First-principles data

When AgLaSe2SrTe (Cmcm) is calculated with r²SCAN+rVV10, the electron effective mass m* is 0.92 m₀.
When Na4MnO4 (P-1) is calculated with r²SCAN+U, the electron effective mass m* is 3.30 m₀.
We ran r²SCAN+rVV10 on I2Se2Zr (C2/m) and found that its electron effective mass m* is 1.60 m₀.
We ran HSE06 + spin-orbit coupling on BiSiTe3 (P-31m) and found that its electron effective mass m* is 0.14 m₀.